Compound & Symmetry & System & Functional & Remark & Result \\
\hline
cubic AlPd & #198 & vacancy-mediated Pd self-diffusion jump, jump distance 3 Å, fractional displacement (0.2, -0.3, 0.5) & DFT-r2SCAN & not checked against measurements & migration energy E_m 1.99 eV \\
cubic Cu (copper) & #225 & hop of a single Pd impurity into an adjacent Cu vacancy, jump distance 2.53 Å, fractional displacement (0, 0.5, 0.5) & DFT-r2SCAN & not checked against measurements & migration energy E_m 0.90 eV \\
cubic Rh (rhodium) & #225 & hop of a single Ru impurity into an adjacent Rh vacancy, jump distance 2.69 Å, fractional displacement (0, 0.5, 0.5) & RPBE & not checked against measurements; not relaxed in its magnetic state & migration energy E_m 2.06 eV \\
cubic Al (aluminum) & #225 & hop of a single Ru impurity into an adjacent Al vacancy, jump distance 2.83 Å, fractional displacement (0, 0.5, 0.5) & DFT-r2SCAN & not checked against measurements & migration energy E_m 1.93 eV \\
monoclinic AlCu & #12 & vacancy-mediated Cu self-diffusion jump, 2.54 Å hop from Wyckoff site 2a to the Wyckoff 4i site of Cu with shortest bond 2.38 Å (to Al), jump vector (0.26, 0, 0.24) in fractional coordinates, cell angle β = 125° & DFT-PBEsol & not checked against measurements & migration energy E_m 1.61 eV; saddle-point energy relative to the final state of the forward jump 1.47 eV \\
cubic Au (gold) & #225 & hop of a single Ni impurity into an adjacent Au vacancy, jump distance 2.92 Å, fractional displacement (0, 0.5, 0.5) & DFT-r2SCAN & not checked against measurements; sensitive to the k-points; not relaxed in its magnetic state & migration energy E_m 0.50 eV \\
cubic Nb (niobium) & #229 & hop of a single Pt impurity into an adjacent Nb vacancy, jump distance 2.86 Å, fractional displacement (0.5, 0.5, 0.5) & DFT-r2SCAN & not checked against measurements & migration energy E_m 1.43 eV \\
cubic Ag (silver) & #225 & hop of a single Pd impurity into an adjacent Ag vacancy, jump distance 2.9 Å, fractional displacement (0, 0.5, 0.5) & DFT-PBEsol & not checked against measurements & migration energy E_m 1.01 eV \\
hexagonal TaSi2 (tantalum disilicide) & #180 & vacancy-mediated Ta self-diffusion jump, jump distance 3.24 Å, fractional displacement (0.5, 0, -0.33) & RPBE & not checked against measurements & migration energy E_m 5.27 eV \\
cubic NiSi2 (nickel disilicide) & #225 & vacancy-mediated Ni self-diffusion jump, jump distance 3.81 Å, fractional displacement (0, 0.5, 0.5) & DFT-PBEsol & not checked against measurements; the real crystal may never be dilute in its defects; may depend on the cell's size; the jump passes through an intermediate minimum & migration energy E_m 3.17 eV \\
cubic Mo3Si (trimolybdenum silicide) & #223 & vacancy-mediated Si self-diffusion jump, jump distance 4.23 Å, fractional displacement (0.5, 0.5, 0.5) & DFT-r2SCAN & not checked against measurements & migration energy E_m 7.20 eV \\
orthorhombic CaSi (calcium monosilicide) & #63 & vacancy-mediated Ca self-diffusion jump, jump distance 3.9 Å, fractional displacement (0, 0, -1) & RPBE & not checked against measurements & migration energy E_m 1.59 eV \\
Ni2Si & Pnma & jump of one host Ni atom into a neighboring Ni vacancy, 2.56 Å jump with fractional vector -0.13, 0, -0.35, from the 4c Ni site whose nearest neighbor is Si at 2.32 Å to the 4c Ni site whose nearest neighbor is Si at 2.29 Å & DFT-PBEsol & not checked against measurements & migration energy E_m 1.12 eV; saddle-point energy relative to the final state of the forward jump 1.05 eV \\
cubic Ir (iridium) & #225 & hop of a single Mg impurity into an adjacent Ir vacancy, jump distance 2.72 Å, fractional displacement (0, 0.5, 0.5) & DFT-PBEsol & not checked against measurements & migration energy E_m 0.73 eV \\
tetragonal Al3Ti (titanium trialuminide) & #139 & vacancy-mediated Al self-diffusion jump, D0_22 phase, 2.87 Å hop of Al from Wyckoff position 2b to Wyckoff position 4d, jump vector (0, -0.5, -0.25) in fractional coordinates & RPBE & not checked against measurements & migration energy E_m 0.86 eV; saddle-point energy relative to the final state of the forward jump 1.15 eV \\
orthorhombic ScSi (scandium monosilicide) & #63 & vacancy-mediated Sc self-diffusion jump, jump distance 3.31 Å, fractional displacement (0, 0.28, -0.5) & RPBE & not checked against measurements & migration energy E_m 2.67 eV \\
HfSi & Pnma & jump of one host Si atom into a neighboring Si vacancy, 3.77 Å jump with fractional vector 0, 1, 0 & DFT-r2SCAN & not checked against measurements & migration energy E_m 4.97 eV \\
cubic Ta (tantalum) & #229 & hop of a single Nb impurity into an adjacent Ta vacancy, jump distance 2.86 Å, fractional displacement (0.5, 0.5, 0.5) & DFT-r2SCAN & not checked against measurements & migration energy E_m 0.63 eV \\
LaSi2 & I41/amd & jump of one host Si atom into a neighboring Si vacancy, 2.34 Å jump with fractional vector 0, 0, -0.17 & RPBE & not checked against measurements & migration energy E_m 0.45 eV \\
Ru & P63/mmc & jump of one solute Cr atom into a neighboring Ru vacancy, 2.7 Å jump with fractional vector 1, 1, 0 & RPBE & not checked against measurements & migration energy E_m 1.42 eV \\
orthorhombic ZrSi2 (zirconium disilicide) & #63 & vacancy-mediated Zr self-diffusion jump, jump distance 3.64 Å, fractional displacement (0, -0.21, -0.5) & RPBE & not checked against measurements; another atom leaves its site on the way & migration energy E_m 5.01 eV \\
tetragonal W5Si3 (pentatungsten trisilicide) & #140 & vacancy-mediated W self-diffusion jump, W(4b) → W(4b) jump between equivalent sites, d = 2.47 Å, fractional displacement (0, 0, -0.5) & DFT-r2SCAN & not checked against measurements & migration energy E_m 3.00 eV \\
orthorhombic AlZr & #63 & vacancy-mediated Al self-diffusion jump, jump distance 3.37 Å, fractional displacement (1, 0, 0) & RPBE & not checked against measurements; not relaxed in its magnetic state & migration energy E_m 1.92 eV \\
Mo & Im-3m & jump of one solute Zr atom into a neighboring Mo vacancy, 2.73 Å jump with fractional vector 0.5, 0.5, 0.5 & DFT-r2SCAN & not checked against measurements & migration energy E_m 0.85 eV \\